Calculated properties

Formula, System, Method, Remark, Bader net atomic charge of the reacting O at the saddle point [e], Bader net atomic charge of the reacting H at the saddle point [e], Bader net atomic charge of the reacting Hf at the saddle point [e], Bader net atomic charge of the reacting Cl at the saddle point [e]
a-SiO2 with a surface OH coverage of 4.1 per nm², "reaction O-H* + HfCl4 → O-HfCl3* + HCl at a full inhibitor layer of (dimethylamino)dimethyl(octyl)silane (bound by SiMe2(nOct)(NMe2) + H* → SiC10H23* + C2H7N; 2.8 per nm²), less one molecule per cell,, 1.45 nm² cell", r2SCAN+rVV10, an unconfirmed saddle; one patch of a glass that a learned potential made; the reference layer relaxed to a lower form; the slab has a lower form, -1.48, 0.46, 2.49, -0.47